Computed values

the surface reaction Al(CH3)Cl_ads → AlCl_ads + CH3_ads over Ni(111) was studied in rev-vdW-DF2, where its d(Al–C) at the transition state for the bond being cleaved equals 2.38 angstrom, its absolute value of the transition-state imaginary frequency, frozen slab equals 76 cm^-1, its net adsorbate charge at the transition state from Bader analysis equals 0.81 e and its ΔZPE‡ (forward) equals -0.02 eV. wurtzite AlN with In on 16.7% of the cation sites, with the dopants filling whole columns along c (stress-free, Al40In8N48 cell, single domain) was studied in HSE06 (remark: the same calculation in r2SCAN+rVV10 missed its lab check), where its piezoelectric coefficient d33 equals 5.3 pm/V, its piezoelectric coefficient d31 equals -2.3 pm/V, its piezoelectric coefficient d15 equals -3.3 pm/V and its substrate-clamped piezoelectric response d33,f along c equals 3.97 pm/V. A Zn atom (bonded to 5 O; to 4 O without the defect; 2.92 Å from the defect) at an O vacancy (charge 0; the missing O was bonded to 2 In and 2 Zn; nearest metals Zn at 2.1 Å, In at 2.3 Å, Zn at 2.3 Å, In at 2.5 Å and Zn at 2.9 Å) in amorphous indium gallium zinc oxide with an atomic ratio of In:Ga:Zn = 5:1:6 was studied in r2SCAN (remark: not checked against measurements; a learned potential made the glass; it may ionize in a larger cell; with the core hole its sign may differ), where its Zn 1s binding energy shift without final-state effects, relative to the Zn average in the defect-free film equals -0.09 eV and its initial-state ΔBE(Zn 1s) vs. the same atom without the defect equals -0.08 eV. an interface-adjacent H interstitial in the Al2O3/GaN(0001) heterostructure (in GaN, 2.5 Å from the Ga-face GaN(0001)/Al2O3 interface (no. 1), bonded to 1 N for q = +1 and 2 Ga for q = -1) was studied in HSE06 (remark: one site in one model; one charge is only metastable; its depth differs with its charge; this method missed its lab check), where its (+1/0) charge transition level above the VBM of GaN equals 4.34 eV, its trap level (+1/0) below E_C of GaN equals -1.13 eV, its defect level (+1/0) above E_V of a-Al2O3 equals 4.74 eV and its separation between the amorphous Al2O3 conduction-band edge and the +1/0 trap level, E_C − E_t equals 0.70 eV.